Simulation summary

Task: estimate the DFT-r2SCAN result for Cd$_{5}$HgTe$_{6}$ (P31m) (remark: without LO-TO splitting).
Answer: highest optical phonon frequency at Γ 150 cm⁻¹

Q: What does DFT (LDA) give for GaGeSb (P-3m1) (remark: without LO-TO splitting)?
A: The highest optical phonon frequency at Γ is 252 cm⁻¹.

Task: estimate the PET-OMAD-S (machine-learned potential) result for Ba$_{4}$AsBiO (I4mm) (remark: without LO-TO splitting).
Answer: highest optical phonon frequency at Γ 281 cm⁻¹

Q: What does vdW-DF give for Tl$_{2}$Al$_{2}$SeTe$_{3}$ (P3m1) (remark: without LO-TO splitting)?
A: The highest optical phonon frequency at Γ is 322 cm⁻¹.